Calculated properties

According to r²SCAN, interstitial Hf in amorphous TiN (relaxed from the largest voids, mean over sites) (remark: this method missed its lab check; a learned potential made the glass; single hops understate the barrier to diffusion) has a migration barrier of the lowest-energy single hop, relative to its starting site of 1.76 eV.